Simulation summary

bare Mo(110) versus amorphous SiO2 with 4.1 OH per nm², initial uptake of bis(ethylbenzene)molybdenum after the inhibitor butanal (100 Pa; a layer with a one-molecule gap in each cell wherever it stays), precursor at 10 Pa
functional: transition-state theory on optB88-vdW//r2SCAN+rVV10 (no better than guessing on published processes)
remark: r2SCAN+rVV10 missed its lab check on sticking probabilities; first steps on ideal surfaces, not a film's selectivity; one patch of a glass that a learned potential made; the limits are for a further step that takes 1 s or no time; the slab has a lower form; this approach missed its lab check on selectivity; uptake on Mo(110) may be too high; uptake on SiO2 is rough
lower limit of the common logarithm of the Mo(110)-to-SiO₂ uptake-rate ratio at 150 °C: -16.4
lower limit of the common logarithm of the Mo(110)-to-SiO₂ uptake-rate ratio at 250 °C: -12.4
lower limit of the common logarithm of the Mo(110)-to-SiO₂ uptake-rate ratio at 350 °C: -10.5
upper limit of the log10 uptake-rate ratio Mo(110)/SiO₂ at 150 °C: -13.2
upper limit of the log10 uptake-rate ratio Mo(110)/SiO₂ at 250 °C: -8.1
upper limit of the log10 uptake-rate ratio Mo(110)/SiO₂ at 350 °C: -4.6